Computed values

ScV3O9 (C2/c, #15) was studied in r2SCAN, where its elastic constant (C11) equals 55.3 GPa, its elastic constant (C12) equals 22.7 GPa, its elastic constant (C13) equals 11.0 GPa, its elastic constant (C22) equals 80.2 GPa, its elastic constant (C23) equals 29.3 GPa and its elastic constant (C33) equals 57.8 GPa.

Within r2SCAN, CuSnVS4 (Imma, #74) is found to have a states at the Fermi level per eV per atom of its element (Cu 3d) of 0.22, a states at the Fermi level per eV per atom of its element (Sn 5s) of 0.003, a states at the Fermi level per eV per atom of its element (Sn 5p) of 0.007, a states at the Fermi level per eV per atom of its element (V 3d) of 0.64 and a states at the Fermi level per eV per atom of its element (S 3p) of 0.11.

K2NHS2O7 (P2_1/c, #14) was studied in r2SCAN, where its energy of formation equals -1.42 eV per atom.

Within r2SCAN+U+rVV10, C2H7FeO8P (P21/c) is found to have an elastic constant (C46) of 3.9 GPa.

Within r2SCAN+rVV10, thulium bismuthide (Fm-3m, #225) is found to have a permittivity at 633 nm (ε1) of 10 and a permittivity at 633 nm (ε2) of 14.

Within r2SCAN+U, Cd2NpMoO8 (Cmmm) is found to have a volume of 13.3 Å³ per atom.

La4ZnIn (C2/m, #12) was studied in r2SCAN, where its electrons per atom (filled shells, In 5s) equals 1.2, its band centre from the Fermi level (filled shells, In 5s) equals -5.40 eV, its electrons per atom (filled shells, In 5p) equals 2.0 and its band centre from the Fermi level (filled shells, In 5p) equals -1.46 eV.

Tl2BiCuCl6 (I4mm, #107) was studied in r2SCAN+rVV10 shifted to the HSE06 gap, where its refractive index at long wavelengths equals 2.28, its electronic permittivity equals 5.20, its refractive index at 589 nm equals 2.48, its birefringence at long wavelengths equals 0.008, its birefringence at 589 nm equals 0.013 and its onset of direct absorption at 1 per μm equals 3.04 eV.

Within r2SCAN, LuPd5As (P4/mmm, #123) is found to have an electrons per atom (filled shells, Lu 5d) of 2.0, a band centre from the Fermi level (filled shells, Lu 5d) of -3.24 eV, an electrons per atom (filled shells, Lu 4f) of 14, a band centre from the Fermi level (filled shells, Lu 4f) of -4.59 eV, an electrons per atom (filled shells, Pd 4d) of 9.2 and a band centre from the Fermi level (filled shells, Pd 4d) of -3.30 eV.

LaNi2Ga5 (Immm) was studied in r2SCAN, where its reflectance (450 nm) equals 50 %, its reflectance (550 nm) equals 54 %, its reflectance (633 nm) equals 57 % and its reflectance (650 nm) equals 57 %.

Co4AgGa5 (P4/mmm, #123) was studied in r2SCAN, where its states at the Fermi level per eV per atom of its element (Co 3d) equals 0.45, its states at the Fermi level per eV per atom of its element (Ag 4d) equals 0.040, its states at the Fermi level per eV per atom of its element (Ga 4s) equals 0.033 and its states at the Fermi level per eV per atom of its element (Ga 4p) equals 0.13.

Within r2SCAN, NaYZrS4 (P2/m, #10) is found to have a field gradient Vzz (Na) of 0.24 ×10²¹ V/m², a field gradient's asymmetry (Na) of 0.70, a quadrupole coupling size (Na) of 0.604 MHz, a highest NQR line (Na) of 0.326 MHz, a field gradient Vzz (Y) of 2.85 ×10²¹ V/m² and a field gradient's asymmetry (Y) of 0.02.

Within r2SCAN, LaFeRuP2 (I-4m2) is found to have a volume of 17.0 Å³ per atom.

Within r2SCAN, Sr3Pt2Au (Cmmm, #65) (remark: metallic, and in good metals electrons carry most of the heat) is found to have a bulk over shear modulus of 2.22, a longitudinal sound speed of 3.07 km/s, a transverse sound speed of 1.63 km/s, a mean sound speed of 1.82 km/s, a Debye temperature of 184 K and a minimum lattice thermal conductivity of 0.41 W/(m K).

Within r2SCAN+rVV10 shifted to the HSE06 gap, K2PmDyS4 (P2/m, #10) (remark: 4f levels left out) is found to have an onset of direct absorption at 1 per μm of 3.69 eV, a calculated onset above band gap of 0.55 eV, an onset of direct absorption at 10 per μm of 3.84 eV, a direct absorption at 589 nm of 0.00 per μm and an efficiency of an ideal solar cell 0.5 μm thick by direct absorption of 0.7 %.

Sr2FeRhO6 (Fm-3m, #225) was studied in r2SCAN+U, where its energy of formation equals -2.11 eV per atom.